With r2SCAN, we obtain for Ta₅WC₂N₄ (No. 8) (remark: doubtful: it includes the strain energy of another functional's geometry) a ΔE_f of -0.98 eV atom⁻¹.

Calculations on ZrSi₂N₄ (No. 11) with PBE (remark: doubtful: it includes the strain energy of another functional's geometry) yield a ΔE_f of -1.07 eV atom⁻¹.

Calculations on ordered Zr₀.₅Ti₀.₅Si₂ (No. 38) with r2SCAN (remark: doubtful: it includes the strain energy of another functional's geometry) yield a ΔE_f of -0.59 eV atom⁻¹.

Calculations on TaCu₂Al (No. 99) with PET-OMat-S (machine-learned potential) yield a ΔE_f of -0.13 eV atom⁻¹.

Calculations on KGaSiO₄ (No. 173) with WC (remark: doubtful: it includes the strain energy of another functional's geometry) yield a ΔE_f of -2.37 eV atom⁻¹.

With rev-vdW-DF2, we obtain for ordered SnS₀.₅Se₀.₂₅Te₀.₂₅ (No. 6) a ΔE_f of -0.46 eV atom⁻¹.

With PET-OMat-S (machine-learned potential), we obtain for ordered W₀.₅Mo₀.₅S₂ (No. 160) (remark: doubtful: it includes the strain energy of another functional's geometry) a ΔE_f of -0.83 eV atom⁻¹.

Calculations on AlB2N3 (P3m1) with rVV10 yield a ΔE_f of -0.68 eV atom⁻¹.

With r2SCAN, we obtain for gamma-molybdenum monocarbide (No. 187) (remark: doubtful: it includes the strain energy of another functional's geometry) a ΔE_f of -0.21 eV atom⁻¹. In experiments on it, the formation enthalpy is -8.4 kJ/mol (simple hexagonal, 298 K).

With AM05, we obtain for La₄InSnPb₄ (No. 83) (remark: doubtful: it includes the strain energy of another functional's geometry) a ΔE_f of -0.54 eV atom⁻¹.

Calculations on Hf₃WSi₂ (No. 5) with PBE yield a ΔE_f of -0.57 eV atom⁻¹.

Calculations on PtNi₃ (No. 10) with LDA (remark: doubtful: it includes the strain energy of another functional's geometry) yield a ΔE_f of 0.13 eV atom⁻¹.

Calculations on ordered Hf₂ZrSi₀.₅Ge₀.₅O₈ (No. 115) with r2SCAN (remark: doubtful: it includes the strain energy of another functional's geometry) yield a ΔE_f of -3.25 eV atom⁻¹.

Calculations on Sr₄CrO₆ (No. 15) with PBE+U yield a ΔE_f of -2.85 eV atom⁻¹.

With LDA, we obtain for Fe₂Ni₃Zn (No. 123) (remark: doubtful: it includes the strain energy of another functional's geometry) a ΔE_f of 0.06 eV atom⁻¹.

Calculations on ZrTiVN₃ (No. 164) (P3̄m1-type order, 33% pairs of dissimilar atoms) with optB88-vdW (remark: doubtful: it includes the strain energy of another functional's geometry) yield a ΔE_f of -1.64 eV atom⁻¹.

With r2SCAN, we obtain for LaAlTa₂S₈ (No. 5) a ΔE_f of -1.27 eV atom⁻¹.

Calculations on In2B3PSb4 (R3m) with PW91 yield a ΔE_f of 0.24 eV atom⁻¹.

Calculations on BaSr₂Ta₃O₉ (No. 65) with PBE yield a ΔE_f of -2.88 eV atom⁻¹.

With PBE, we obtain for copper cobaltite spinel a ΔE_f of -0.98 eV atom⁻¹.

With PBE, we obtain for rock-salt CrN (Fm-3m) (remark: not the ground state; doubtful) a ΔE_f of -0.63 eV atom⁻¹. In experiments on CrN (Fm-3m), the formation enthalpy is -123.1 kJ/mol (298 K).

With PBE+D3(BJ), we obtain for ordered InSe₀.₅S₀.₅ (No. 187) a ΔE_f of -0.53 eV atom⁻¹.

Calculations on ordered Ta₀.₃₇₅Nb₀.₆₂₅P (No. 156) with PBE (remark: doubtful: it includes the strain energy of another functional's geometry) yield a ΔE_f of -1.00 eV atom⁻¹.

Calculations on Sr₂RuO₂S₂ (No. 139) with PBE (remark: doubtful: it includes the strain energy of another functional's geometry) yield a ΔE_f of -1.63 eV atom⁻¹.

Calculations on Ru₂Co (No. 189) with PBEsol yield a ΔE_f of 0.09 eV atom⁻¹.

With LDA, we obtain for YScIn₂N₄ (No. 166) a ΔE_f of -1.13 eV atom⁻¹.

With PBE, we obtain for MoCTe (No. 36) (remark: doubtful: it includes the strain energy of another functional's geometry) a ΔE_f of 0.50 eV atom⁻¹.

With PW91, we obtain for Co₂MoVP₄ (No. 187) a ΔE_f of -0.63 eV atom⁻¹.

With PET-OMAD-S (machine-learned potential), we obtain for RbSb₂ (No. 227) a ΔE_f of -0.31 eV atom⁻¹.

With PBEsol, we obtain for ordered Mg₀.₈Hg₀.₂O (No. 166) (remark: doubtful: it includes the strain energy of another functional's geometry) a ΔE_f of -2.25 eV atom⁻¹.

Calculations on ZrNbTi₂Si₄ (No. 47) with PBE (remark: doubtful: it includes the strain energy of another functional's geometry) yield a ΔE_f of -0.47 eV atom⁻¹.

With PBEsol, we obtain for SrMgAgN (No. 216) a ΔE_f of 0.29 eV atom⁻¹.